Simulation summary

| Crystal | Space group | Case | Method | Total energy per atom referenced to zero strain [meV atom⁻¹] | Half-trace of the in-plane stress tensor (compression negative) [GPa] |
|---|---|---|---|---|---|
| Ca₂Ag₃Ga₃ | Pm | +3% (010) biaxial strain, out-of-plane dimension fixed | PET-OMat-S (machine-learned potential) | 11.76 | 2.766 |